Calculated properties

- SbS (space group P-3m1): r²SCAN+rVV10 (remark: has imaginary modes; without LO-TO splitting) ω<sub>max</sub>(Γ) 277 cm^-1
- Sr2GaTaO6 (space group Fm-3m): r2SCAN meta-GGA (remark: has imaginary modes) most imaginary phonon frequency -95 cm^-1, frequency of the highest phonon mode 870 cm^-1
- Mg<sub>5</sub>TeSe<sub>4</sub> (space group I-4m2), hole-type charge carriers: r²SCAN with spin–orbit coupling maximum power factor per unit relaxation time (PF/τ) at 300 K 23 ×10¹⁰ W/(m K² s), maximum power factor per unit relaxation time (PF/τ) at 600 K 38 ×10¹⁰ W/(m K² s), maximum power factor per unit relaxation time (PF/τ) at 900 K 45 ×10¹⁰ W/(m K² s)
- Y<sub>4</sub>N<sub>2</sub>Te<sub>2</sub>S (space group C2/m), at a temperature of 300 K: r2SCAN meta-GGA lattice contribution to the thermal conductivity along a within one grain of size 100 nm 2.9 W/(m·K), κ<sub>L</sub> ∥ b (within one 100 nm grain) 4.2 W/(m·K), lattice thermal conductivity κ<sub>L</sub> of an individual 100 nm crystallite along the c axis 2.5 W/(m·K)
- Ba<sub>3</sub>Rh<sub>2</sub>WO<sub>9</sub> (space group P6<sub>3</sub>/mmc): HSE06 hybrid DFT high-frequency dielectric constant 5.38, optical refractive index 2.32, optical birefringence 0.136, normal-incidence reflectivity from ε<sub>∞</sub> 0.158, electronic polarizability 28.9 Å³ per formula unit
- ZnFeIrO<sub>6</sub> (space group P-31c): r²SCAN+U root mean square atomic displacement (O, ∥ c, 298 K) 0.085 angstrom, rms displacement of O perpendicular to c at 298 K 0.084 angstrom
- chalcopyrite cadmium tin arsenide: HSE06 with spin–orbit coupling intrinsic carrier concentration at 300 K 5.4e+15 cm⁻³, intrinsic carrier concentration at 600 K 2.4e+17 cm⁻³, intrinsic carrier concentration at 900 K 1.2e+18 cm⁻³
- La6MgGe2S14 (space group P3): r2SCAN meta-GGA mean force-constant self-term for La 114 N/m, mean force-constant self-term for Mg 81 N/m, mean force-constant self-term for Ge 268 N/m, mean force-constant self-term for S 112 N/m
- spinel manganese ferrite (space group Fd-3m), at a temperature of 300 K: r²SCAN+U force from third-order IFCs as % of that from second-order IFCs at classical thermal displacements 17, percentage contribution of four-phonon processes to the scattering of heat-carrying phonons 5, percentage of κ<sub>lat</sub> carried by phonon coherences 3
- 2H-YCuO<sub>2</sub>, hole-type charge carriers: r²SCAN with spin–orbit coupling maximum power factor per unit relaxation time (PF/τ) at 300 K 40 ×10¹⁰ W/(m K² s), maximum power factor per unit relaxation time (PF/τ) at 600 K 56 ×10¹⁰ W/(m K² s), maximum power factor per unit relaxation time (PF/τ) at 900 K 59 ×10¹⁰ W/(m K² s)
- Sb<sub>2</sub>SeS<sub>2</sub> (space group C2/m), free carriers (electrons): HSE06 with spin–orbit coupling maximum power factor per unit relaxation time (PF/τ) at 300 K 10 ×10¹⁰ W/(m K² s), maximum power factor per unit relaxation time (PF/τ) at 600 K 22 ×10¹⁰ W/(m K² s), maximum power factor per unit relaxation time (PF/τ) at 900 K 29 ×10¹⁰ W/(m K² s)
- WSiO<sub>5</sub> (space group C2/c), free carriers (electrons): r²SCAN with spin–orbit coupling absolute Seebeck coefficient S(T = 900 K) at doping level N = 1e+18 cm⁻³ -775 uV/K, absolute Seebeck coefficient S(T = 900 K) at doping level N = 1e+19 cm⁻³ -577 uV/K, absolute Seebeck coefficient S(T = 900 K) at doping level N = 1e+20 cm⁻³ -379 uV/K, absolute Seebeck coefficient S(T = 900 K) at doping level N = 1e+21 cm⁻³ -187 uV/K
- pyrite-type silicon diarsenide (space group Pa-3): r²SCAN with spin–orbit coupling (remark: The undoped crystal's own electrons and holes change the coefficient by 10 μV/K or more up to 10²¹ per cm³ at 300 K, up to 10²¹ at 600 K and up to 10²¹ at 900 K, and the second set's often at heavier doping and lower temperature too. Those values hang on the overlap, and on giving electrons and holes the same relaxation time. r2SCAN can close a real gap. HSE06 gives these bands no gap) intrinsic S at T = 300 K (DOS scattering model) 2 uV/K, intrinsic S at T = 600 K (DOS scattering model) 0 uV/K, intrinsic S at T = 900 K (DOS scattering model) -6 uV/K
- Na3Co2SbO6 (space group C2/m): r²SCAN+U and HSE06 highest infrared-active longitudinal optical mode frequency 640 cm^-1
- Sr2SnS4 (space group Ama2): r²SCAN+rVV10 nearest-neighbour Sn–S distance 2.39 angstrom, nearest-neighbour Sr–S distance 2.86 angstrom
- YCu<sub>3</sub>S<sub>3</sub> (space group P-31m), free carriers (electrons): HSE06 with spin–orbit coupling maximum power factor per unit relaxation time (PF/τ) at 300 K 16 ×10¹⁰ W/(m K² s), maximum power factor per unit relaxation time (PF/τ) at 600 K 45 ×10¹⁰ W/(m K² s), maximum power factor per unit relaxation time (PF/τ) at 900 K 68 ×10¹⁰ W/(m K² s)